Formula, Symmetry, Case, Theory, Remark, Surface energy σ [J m⁻²], lab value
L21 TiRu2Al, -, "(110)-oriented surface, 17.0 Å slab", r2SCAN+SOC, doubtful: it includes the strain energy of another functional's geometry, 2.46, -
orthorhombic tridymite (SiO2), "C222_1, no. 20", "(110)-oriented surface, 13.2 Å slab", PBE+D3(BJ), doubtful: it includes the strain energy of another functional's geometry, 1.85, "SiO2 (amorphous): mean surface energy 0.259 J/m² (296 K, surface enthalpy, dried precipitated silica gel, heat of solution calorimetry)"
CoNiSi4, "R-3m, no. 166", "(11-20)-oriented surface, 3.8 Å slab", PBEsol, -, 1.73, -
Mg2Cu2SnSb, Pmn21, "(100) surface, 4.3 Å film", r2SCAN, -, 0.88, -
zircon-type YVO4, -, "(110)-oriented surface, 10.1 Å slab", PBEsol, -, 0.81, -
AlBN2, P3m1, "(11-20) surface, 4.3 Å film", WC, doubtful: it includes the strain energy of another functional's geometry, 1.56, -
TiCoSi, "Pnma, no. 62", "(001)-oriented surface, 13.8 Å slab", LDA, doubtful: it includes the strain energy of another functional's geometry, 3.09, -
tistarite (Ti2O3), -, "(0001)-oriented surface, 9.3 Å slab", PW91, doubtful: it includes the strain energy of another functional's geometry, 1.56, -
wurtzite CdTe, "P6_3mc, no. 186", "(10-10)-oriented surface, 7.9 Å slab", PBE+D3(BJ), doubtful: it includes the strain energy of another functional's geometry, 0.33, -
ordered PtGe0.5Si0.5, "P2_1/m, no. 11", "(010)-oriented surface, 5.5 Å slab", PBEsol, -, 1.52, -
AlB2-type MoB2, -, "(11-20)-oriented surface, 10.6 Å slab", LDA, doubtful: it includes the strain energy of another functional's geometry, 2.78, -
NiPd, "R-3m, no. 166", "(11-20)-oriented surface, 5.3 Å slab", LDA, -, 2.34, -
ordered Hf0.5Zr0.5O2, "Cmmm, no. 65", "(100)-oriented surface, 10.2 Å slab", MACE-MPA-0 (machine-learned potential), -, 0.96, -
AuAg, "R-3m, no. 166", "(11-20)-oriented surface, 7.2 Å slab", EAM (force field), -, 1.14, -
MoPt2-type VNi2, -, "(110)-oriented surface, 10.2 Å slab", MEAM (force field), -, 2.00, -
Mg3ZnO4, P3m1, "(11-20) surface, 4.8 Å film", MACE-MPA-0 (machine-learned potential), -, 1.26, -
ordered CrP0.5As0.5, "Pmn2_1, no. 31", "(100)-oriented surface, 7.8 Å slab", PBE, doubtful: it includes the strain energy of another functional's geometry, 1.82, -
AlCu, "R-3m, no. 166", "(11-20)-oriented surface, 8.3 Å slab", EAM (force field), -, 1.46, -
Sc5AlN6, "C2/m, no. 12", "(100)-oriented surface, 6.6 Å slab", PBEsol, -, 1.23, -
NaSnN, "P6_3mc, no. 186", "(11-20)-oriented surface, 10.0 Å slab", PBEsol, -, 0.88, -
TaTiRu2, P4/mmm, "(110) surface, 6.6 Å film", PBEsol, doubtful: it includes the strain energy of another functional's geometry, 2.61, -
InScO3, "C2/m, no. 12", "(100)-oriented surface, 5.8 Å slab", SevenNet-0 (machine-learned potential), -, 0.76, -
B2 PdAl, "Pm-3m, no. 221", "(110)-oriented surface, 12.9 Å slab", MEAM (force field), -, 1.47, -
B3Al2As5, "C2, no. 5", "(100)-oriented surface, 12.4 Å slab", PBEsol, doubtful: it includes the strain energy of another functional's geometry, 1.39, -
Mg5Pb, P-62m, "(10-10) surface, 14.5 Å film", EAM (force field), -, 0.45, -
GaAl2Sb3, "P3m1, no. 156", "(11-20)-oriented surface, 6.5 Å slab", r2SCAN, -, 0.65, -
TiP-type HfP, "P6_3/mmc, no. 194", "(11-20)-oriented surface, 9.1 Å slab", PET-OMat-S (machine-learned potential), -, 1.66, -
alpha-Ta, -, "(110)-oriented surface, 9.3 Å slab", PBEsol, -, 2.59, Ta (Im-3m): mean surface energy 2.5 J/m² (solid at melting point)
CaC2-I, -, "(110)-oriented surface, 8.1 Å slab", r2SCAN, -, 0.46, -
rock-salt CaSe, "Fm-3m, no. 225", "(001)-oriented surface, 11.8 Å slab", SevenNet-0 (machine-learned potential), -, 0.32, -
ordered PdGe0.5Si0.5, "Pmn2_1, no. 31", "(100)-oriented surface, 5.2 Å slab", rev-vdW-DF2, doubtful: it includes the strain energy of another functional's geometry, 1.37, -
CsTlI2, "P-3m1, no. 164", "(10-10)-oriented surface, 13.5 Å slab", SevenNet-l3i5 (machine-learned potential), -, 0.07, -